optB88-vdW gives In$_3$GaAs$_4$ in P2/m a density of states within about 0.2 eV of the Fermi energy of 0.418 states/eV per atom.